DFT results

tetragonal Ta4TiNbFe2 (space group P4/mmm, tetragonal) was studied in PBEsol+DMFT, where its maximum PM-phase persistent d-shell moment equals 0.410 Bohr magnetons, its max. instantaneous d moment equals 1.778 Bohr magnetons and its mass enhancement m*/m equals 1.398.